Simulation summary

slab model of the orthorhombic Pca21 Hf<sub>0.5</sub>Zr<sub>0.5</sub>O<sub>2</sub> (001) surface (free-standing, 3 cation layers), polar axis: c, ordering: alternate Hf/Zr planes, supercell: 1×2, O²⁻ transferred from negative to positive face: 1 per 53 Å² / r2SCAN+rVV10 (remark: not checked against measurements; it may have no barrier to the lower form; only metastable) / interlayer relaxation between cation layers 1 and 2 relative to the bulk (numbered from the positive polar surface): 0.1 % / interlayer relaxation between cation layers 2 and 3 relative to the bulk (numbered from the positive polar surface): -1.0 %